We ran r2SCAN on AgMo4 (I4/m) and found that its lattice parameter a is 7.070 Å, its c-axis lattice parameter is 3.196 Å, its mass per unit volume is 10.22 g/cc and its nearest-neighbor distance averaged over all atoms is 2.705 Å. We ran r2SCAN+rVV10 on AlBN2 (Pm) and found that its lattice parameter a is 3.122 Å, its b is 2.782 Å, its c-axis lattice parameter is 4.423 Å, its mass per unit volume is 2.904 g/cc, its nearest-neighbor distance averaged over all atoms is 1.529 Å and its β (conventional cell) is 101.7 °. When AlH6NaSr (F-43m) is calculated with r2SCAN, the lattice parameter a is 7.391 Å, the mass per unit volume is 2.363 g/cc and the nearest-neighbor distance averaged over all atoms is 1.929 Å. When Hg4Se3Te (R3m) (-1.2% isotropic strain within the (11-20) plane) is calculated with r2SCAN, the lattice parameter a is 4.417 Å, the c-axis lattice parameter is 43.00 Å, the mass per unit volume is 7.905 g/cc, the nearest-neighbor distance averaged over all atoms is 2.683 Å, the d_min(Te–first shell) is 2.782 Å and the maximum distance from Te to its first-shell neighbors is 2.824 Å.